Compound; Space group; System; Theory; Remark; Result
hydroxylated (-111)-oriented monoclinic HfO2 surface with 2.3 × 10¹⁴ terminal and 2.3 × 10¹⁴ bridging OH per cm²; -; "band of the skeletal bend at C bonded to C and two O (mixed with the skeletal bend at C bonded to C and three F; one mode per cell) at the reacting site after the step OH* + CF3COOH → O2CCF3* + H2O, 1.3 nm² cell"; r²SCAN+rVV10; "not checked against measurements; the product may have lower forms"; infrared intensity (per cell, field normal to the surface) 0.4 km/mol
Br transfer to the surface (NbBr5* → NbBr4* + Br*) on the Si-terminated NbSi2(10-12) slab with a preadsorbed Nb layer of 16.9 atoms nm⁻²; -; 1.53 nm² cell; optB88-vdW//rev-vdW-DF2; "the same calculation in rev-vdW-DF2 missed its lab check on clean surfaces' barriers; the surface itself rearranges; counts from the reactant's rearranged layer; the layer is metastable; only an estimate, as no saddle converged"; energy of the transition state relative to the gas-phase reactant -6.66 eV
quartz (silicon(IV) oxide); #154; defect pair of oxygen-site fluorine and silicon-site hafnium, charge 0, spin 1/2, about C1 symmetry, nucleus: O with 2 Si at 1.62 Å, 1.62 Å from the atom with the most spin, the lower in isotropic coupling's size of 2 such; DD-PBE0 on HSE06 geometries; this charge is never the stable one; "isotropic ¹⁷O hyperfine coupling a -43.3 MHz; axial ¹⁷O hyperfine coupling b (A∥ = a + 2b) -4.06 MHz; quadrupole coupling eQVzz/h of ¹⁷O -5.65 MHz; net spin on the atom (in its Voronoi cell) 0.028 electrons"
zinc telluride; -; manganese in an interstitial position, with the pure elements as reservoirs; rev-vdW-DF2 with HSE06 band edges; "a lower state may be missing; the guest may have taken a host atom's site; not checked against measurements"; "formation energy with Fermi level in mid gap 2.10 eV; most stable charge with Fermi level in mid gap 1 e"
β-Ga2O3; C2/m; Se on O's site, on the O site with 3 Ga neighbours at a mean 1.91 Å, net spin 0 μB at charge +4 and 1 μB at charge +3, in a metastable form at charge +4; HISS; "it has rearranged away from the named sites; a lower electronic state was found; one charge is never the lowest (negative U); such values missed their lab check"; vertical emission energy if radiative (electron capture at charge +4) 0.95 eV
elemental ruthenium; #194; randomly placed Re atoms on Ru sites, 25.0 per 100 lattice sites; GGA-PBEsol; -; "shortest distance from Re to the nearest Re 2.61 Å; shortest distance from Re to the nearest Ru 2.60 Å; shortest distance from Ru to the nearest Ru 2.61 Å"
amorphous In-Zn oxide (In:Zn = 1:2); -; O atom (bonded to 2 In and 2 Zn at 1.93 to 2.23 Å) (the lower in coupling of 2 such), defect-free, quenched sample 7; r²SCAN; "such values missed their lab check; a learned potential made the glass"; "quadrupole coupling C_Q of ¹⁷O -2.82 MHz; field-gradient asymmetry η 0.64"
F-terminated Ge(001)-(2×1); -; "reaction H2(g) + F* → H* + HF(g) (exchange with a surface group; the two bonds swap partners) at a surface Ge atom, 2.56 nm² cell"; transition-state theory on ωB97M-V//r²SCAN+rVV10 with a CCSD(T) cluster correction; not checked against measurements; "log10 of the rate of crossing the barrier in s⁻¹ (from the gas at 1 Torr, per free site, 300 °C) -10.8; log10 of the rate of crossing the barrier in s⁻¹ (from the gas at 1 Torr, per free site, 400 °C) -8.5; log10 of the rate of crossing the barrier in s⁻¹ (from the gas at 1 Torr, per free site, 500 °C) -6.9"